First-principles data

With rev-vdW-DF2, we obtain for Ga replacing one Ni atom at a depth of 3.8 Å in Ni-terminated δ-Ni2Si(100) (shortest axis b, longest axis c, gallium relaxes out of the lattice site) (remark: a host atom moved far off its site) a height of Ga above the clean surface's top atoms of -1.80 Å, a displacement of Ga from the lattice site of 2.00 Å, a distance from Ga to the nearest Ni of 2.33 Å, a distance from Ga to the nearest Si of 2.49 Å, a Bader charge of Ga of 0.34 e and a largest displacement of a host atom of 1.30 Å.